Simulation summary

1. wurtzite CoO(0001) with 5.7 bridging OH per nm² (a model of native cobalt oxide), reaction O-H* + Mo(cht)(CO)3 → O-Mo(CO)3(cht·H)* (Mo(cht)(CO)3 = tricarbonyl(cycloheptatriene)molybdenum), supercell area 1.40 nm², p_gas = 10 Pa: transition-state theory on r²SCAN+rVV10 (remark: this method missed its lab check on sticking probabilities; includes a rearrangement of the surface; the adsorbed molecule has a nearly broken bond; the product can fall back, so it assumes a further step that takes 1 s; with estimated vibrations) base-10 logarithm of the per-site net rate in s⁻¹ at 150 °C, assuming no competing reactions -10.2, base-10 logarithm of the per-site net rate in s⁻¹ at 250 °C, assuming no competing reactions -9.9, base-10 logarithm of the per-site net rate in s⁻¹ at 350 °C, assuming no competing reactions -10.7, base-10 logarithm of the per-site net rate in s⁻¹ at 450 °C, assuming no competing reactions -11.2
2. HfO₂ (amorphous, bare surface), reaction Ru(tmm)(CO)3 → Ru(tmm)(CO)2* + CO (Ru(tmm)(CO)3 = tricarbonyl(trimethylenemethane)ruthenium) at a full inhibitor layer of butanethiol (bound by BuSH → C4H9S* + H*; 0.8 per nm²), supercell area 1.19 nm², p_gas = 10 Pa: transition-state theory on r²SCAN+rVV10 (remark: not checked against measurements; from a constrained structure, not a true saddle; one patch of a glass that a learned potential made; with estimated vibrations) base-10 logarithm of the per-site net rate in s⁻¹ at 150 °C, assuming no competing reactions -12.3, base-10 logarithm of the per-site net rate in s⁻¹ at 250 °C, assuming no competing reactions -9.6, base-10 logarithm of the per-site net rate in s⁻¹ at 350 °C, assuming no competing reactions -8.2